Calculated properties

crystal  space group  theory  result
Gd3CuAl3Ge2  P-62m  r²SCAN  bare plasma frequency ωpl 2.62 eV; vF,rms 3.71 ×10⁵ m/s; product of resistivity and mean free path 27.9 ×10⁻¹⁶ Ω m²; minimum plasma energy ħω_p 2.44 eV; maximum plasma frequency 2.70 eV; ρλ along the most favorable axis 26.4 ×10⁻¹⁶ Ω m²
Y2PdAu  P4/mmm  r²SCAN  bare plasma frequency ωpl 5.86 eV; vF,rms 6.56 ×10⁵ m/s; product of resistivity and mean free path 9.83 ×10⁻¹⁶ Ω m²; minimum plasma energy ħω_p 5.82 eV; maximum plasma frequency 5.93 eV; ρλ along the most favorable axis 9.71 ×10⁻¹⁶ Ω m²
Ti3Bi  Pm-3n  r²SCAN  bare plasma frequency ωpl 2.70 eV; vF,rms 3.25 ×10⁵ m/s; product of resistivity and mean free path 22.8 ×10⁻¹⁶ Ω m²; transport spin polarization 16 %
BiRhGeO6  P-31c  r²SCAN  bare plasma frequency ωpl 0.33 eV; vF,rms 0.71 ×10⁵ m/s; product of resistivity and mean free path 351 ×10⁻¹⁶ Ω m²; minimum plasma energy ħω_p 0.17 eV; maximum plasma frequency 0.38 eV; ρλ along the most favorable axis 258 ×10⁻¹⁶ Ω m²
CaEu2TaO6  P21/c  r²SCAN  bare plasma frequency ωpl 0.27 eV; vF,rms 0.16 ×10⁵ m/s; product of resistivity and mean free path 117 ×10⁻¹⁶ Ω m²; minimum plasma energy ħω_p 0.09 eV; maximum plasma frequency 0.42 eV; ρλ along the most favorable axis 53.5 ×10⁻¹⁶ Ω m²
LuNi2SiH  Cmcm  r²SCAN  bare plasma frequency ωpl 4.01 eV; vF,rms 5.08 ×10⁵ m/s; product of resistivity and mean free path 16.3 ×10⁻¹⁶ Ω m²; minimum plasma energy ħω_p 2.97 eV; maximum plasma frequency 4.85 eV; ρλ along the most favorable axis 12.5 ×10⁻¹⁶ Ω m²
InIrO4  P2/c  r²SCAN  bare plasma frequency ωpl 1.19 eV; vF,rms 1.27 ×10⁵ m/s; product of resistivity and mean free path 50.4 ×10⁻¹⁶ Ω m²; minimum plasma energy ħω_p 0.42 eV; maximum plasma frequency 1.96 eV; ρλ along the most favorable axis 18.9 ×10⁻¹⁶ Ω m²
TiTa4Nb  P-3m1  r²SCAN  bare plasma frequency ωpl 5.74 eV; vF,rms 4.10 ×10⁵ m/s; product of resistivity and mean free path 6.77 ×10⁻¹⁶ Ω m²; minimum plasma energy ħω_p 5.62 eV; maximum plasma frequency 5.97 eV; ρλ along the most favorable axis 6.51 ×10⁻¹⁶ Ω m²
Y2PdGe2  C2/m  r²SCAN  bare plasma frequency ωpl 2.65 eV; vF,rms 3.72 ×10⁵ m/s; product of resistivity and mean free path 28.9 ×10⁻¹⁶ Ω m²; minimum plasma energy ħω_p 2.16 eV; maximum plasma frequency 2.89 eV; ρλ along the most favorable axis 24.0 ×10⁻¹⁶ Ω m²
Ti5SiSb2  I4/mcm  r²SCAN  bare plasma frequency ωpl 2.43 eV; vF,rms 2.19 ×10⁵ m/s; product of resistivity and mean free path 20.3 ×10⁻¹⁶ Ω m²; minimum plasma energy ħω_p 1.89 eV; maximum plasma frequency 3.25 eV; ρλ along the most favorable axis 12.8 ×10⁻¹⁶ Ω m²
Nd3Cu4Sn4  Immm  r²SCAN  bare plasma frequency ωpl 2.99 eV; vF,rms 6.13 ×10⁵ m/s; product of resistivity and mean free path 35.4 ×10⁻¹⁶ Ω m²; minimum plasma energy ħω_p 2.44 eV; maximum plasma frequency 3.66 eV; ρλ along the most favorable axis 24.6 ×10⁻¹⁶ Ω m²
Y3AsTe2  Immm  r2SCAN+rVV10  bare plasma frequency ωpl 4.19 eV; vF,rms 6.73 ×10⁵ m/s; product of resistivity and mean free path 19.5 ×10⁻¹⁶ Ω m²; minimum plasma energy ħω_p 2.86 eV; maximum plasma frequency 4.98 eV; ρλ along the most favorable axis 14.9 ×10⁻¹⁶ Ω m²